Ge2TeI2 (space group P-3m1) was studied in r²SCAN+rVV10, where its energy relative to competing phases equals 25 meV/atom.
Within r²SCAN, rubidium triborate (space group C2) is found to have an energy relative to competing phases of 37 meV/atom.
Within r²SCAN, BaCuInS3 (space group Cmcm) is found to have an energy relative to competing phases of 46 meV/atom.
HfGe (space group Fm-3m) was studied in r²SCAN, where its energy relative to competing phases equals 5 meV/atom and its DOS at E_F equals 0.21 per eV per atom.
Within r²SCAN, KTh2Nb3O12 (space group Cmc2_1) is found to have an energy relative to competing phases of 45 meV/atom.
Within r²SCAN+rVV10, Li2IrTlH6 (space group R-3) is found to have an energy relative to competing phases of 43 meV/atom.
Within r²SCAN+rVV10, Cs3AuTe2 (space group C2/c) is found to have an energy relative to competing phases of 8 meV/atom.
Within r²SCAN+rVV10, EuTe2 (space group P4/nmm) is found to have an energy relative to competing phases of -26 meV/atom and a DOS at E_F of 0.99 per eV per atom.